Within LDA, cubic RuTe2 (Pa-3) is found to have a Poisson's ratio (Hill average) of 0.252, a longitudinal speed of sound in a polycrystal of 5.191 km/s, a transverse speed of sound in a polycrystal of 2.989 km/s and an elastic Debye temperature of 356.3 K.

Within PBEsol, tetragonal Fe2Co4AlGaC2 (I4/mmm) is found to have a Poisson's ratio (Hill average) of 0.275, a longitudinal speed of sound in a polycrystal of 7.495 km/s, a transverse speed of sound in a polycrystal of 4.178 km/s and an elastic Debye temperature of 642.4 K.